First-principles data

tetragonal GeSi3 (space group No. 115), Pt(i), ordered compound, μ_i set to the pure elements / r²SCAN with HSE06 band edges (remark: a lower state may be missing; not checked against measurements) / defect formation energy at mid-gap: 1.23 eV / equilibrium charge state for a mid-gap Fermi level: 0.00 e
clean AlN(0001)-2×2 with Al adatoms, reaction B(C2H5)3(g) → B(C2H5)2* + C2H5* (dissociative adsorption; B(C2H5)2 goes to the Al adatom and C2H5 to the Al rest atom) at an adatom and the nearest rest atom (bare Al and bare Al), 1.00 nm² cell / transition-state theory on rev-vdW-DF2//r²SCAN+rVV10 (remark: r2SCAN+rVV10 missed its lab check on barriers) / log10(k_f/s⁻¹) at 1100 °C starting from the adsorbed pre-reaction complex: 11.0 / log10(k_f/s⁻¹) at 1350 °C starting from the adsorbed pre-reaction complex: 11.4 / log10(k_f/s⁻¹) at 1600 °C starting from the adsorbed pre-reaction complex: 11.7
H-passivated Ge(100)-(2×1), each dimer atom bonded to one H, reaction Ge-H* + AlCl3 → Ge-Cl* + AlHCl2 (ligand's swap with surface hydrogen), surface supercell of 1.28 nm² / HSE06-D3(BJ)//r²SCAN+rVV10 (remark: not checked against measurements) / adsorption energy before reaction (negative if bound): -1.05 eV / energy of reaction between isolated reactants and isolated products: 0.65 eV / product-complex energy relative to the separated reactants (products adsorbed, not yet desorbed): -0.59 eV / ΔE_des of the gaseous product: 1.24 eV
α-quartz SiO2 (space group No. 154), P(Si)-H(i) associate, total magnetic moment 0 μB for q = 0 and 1 μB for q = -1 / HSE06 (remark: one charge is never the lowest (negative U)) / (0/−) level relative to the valence band maximum: 7.36 eV / (0/−) level's depth below the conduction band minimum: 0.46 eV
zircon-type HfSiO4, Ti(Hf), charge -1, spin 1/2, about D2d symmetry, nucleus: Si with 4 O at 1.61 to 1.63 Å, 2.97 Å from the atom with the most spin, mean of 2 alike / HSE06 (remark: the isotropic part lacks core polarization) / A_iso(²⁹Si): -0.61 MHz / anisotropic ²⁹Si hyperfine constant b (A∥ = a + 2b): -0.54 MHz
amorphous In2O3 (a-In2O3), In atom (bonded to 5 O; to 6 O without the defect; 2.13 Å from the defect) at an O vacancy (charge +2; the missing O was bonded to 3 In; nearest metals In at 2.1 Å, In at 2.2 Å, In at 2.5 Å, In at 3.4 Å and In at 3.8 Å) / LAK on r²SCAN geometries (remark: such values missed their lab check, which had only other elements; a learned potential made the glass) / ¹¹⁵In NQCC (C_Q): 188 MHz
gallium zinc oxide (amorphous, 1 Ga per 5 Zn), O atom (bonded to 4 Zn at 1.95 to 2.14 Å), quenched structure 5, no defects / r²SCAN with semicore states (remark: such values missed their lab check; a learned potential made the glass) / ¹⁷O quadrupole coupling constant (C_Q): 1.58 MHz
amorphous InGaZnO_x (In/Ga/Zn molar ratio 3/2/1), O atom (bonded to 3 In and 1 Zn; 3.53 Å from the defect) at an O vacancy (charge +2; the missing O was bonded to 1 In, 1 Ga and 2 Zn; nearest metals Ga at 2.3 Å, Zn at 2.3 Å, Zn at 2.5 Å, In at 2.6 Å and Zn at 3.1 Å) / r2SCAN (remark: not checked against measurements; a learned potential made the glass; without the cell's charged background, about 0.2 eV higher per unit of positive charge; with the core hole its sign may differ) / O 1s XPS binding energy shift (initial-state approximation) referenced to the mean of all O sites in the defect-free film: 0.00 eV / initial-state chemical shift of the O 1s XPS binding energy from the same atom's defect-free value: 0.07 eV